crystal	symmetry	functional	mean atomic volume [Å³ per atom]
TaNbPd2	P4mm	DFT (r2SCAN)	16.5